BaNiPb6PtSr in Amm2, #38; DFT-r2SCAN; mean distance from Ni to its 5 nearest neighbours 2.640 Å